Computed values

r²SCAN run on stishovite (SiO2) [P42/mnm] finished: compression modulus = 310 GPa [expt.: bulk modulus = 288 GPa (stishovite, high-pressure X-ray diffraction)]
r²SCAN run on Ca2YSbO6 [P21/c] finished: high-frequency dielectric constant ε_∞ (r2SCAN) = 3.70
r2SCAN+rVV10 run on Ti5NbC3 [No. 12] finished: density = 5.09 g/cm3, decomposition energy ΔE_d (compound minus competing phases) = 53 meV per atom, E_coh = 6.77 eV per atom, N(E_F) = 0.45 per eV per atom
derived from AMSET without the carriers' screening of phonons (r2SCAN's bands fitted to HSE06's, with spin-orbit coupling), and from the phonons' Boltzmann equation (r2SCAN+U) run on Cu2CdO4 [No. 88] finished: figure of merit zT at 900 K and optimal electron doping, with κ_l scaled from its 300 K value = 0.351
r²SCAN run on TiGe4O10 [No. 2] finished: ΔH_f = -2.10 eV per atom
r2SCAN+rVV10 run on ordered GeTe0.8Se0.2 [No. 139] finished: net magnetic moment μ = 0.00 Bohr magnetons per atom
Boltzmann equation in r2SCAN+U run on CaCrF5 [C2/c], temperature: 300 (remark: without scattering by spins) finished: average lattice thermal conductivity at 300 K (r2SCAN+U) = 2.82 W/(m K), lattice thermal conductivity along the least conductive direction at 300 K (BTE, r2SCAN+U) = 1.88 W/(m K), lattice thermal conductivity anisotropy κ_max/κ_min at 300 K (r2SCAN+U, BTE) = 1.86
HSE run on BaCaSn [No. 62] finished: net magnetic moment μ = 0.00 Bohr magnetons per atom
HSE run on Na2Ca3I8 [No. 166] finished: static relative permittivity = 6.6
r²SCAN run on Ba3Ga3NbSi2O14 [P321] finished: net magnetic moment μ = 0.00 Bohr magnetons per atom
r2SCAN+rVV10 run on AgCu2TaSe4 [No. 111] finished: net magnetic moment μ = 0.00 Bohr magnetons per atom
r2SCANh run on Sr2TmBiO6 [P21/c] finished: electronic dielectric constant = 3.95, wavenumber of the lowest optical phonon at the Γ point = 81 cm⁻¹, highest Γ-point phonon frequency including LO–TO splitting = 700 cm⁻¹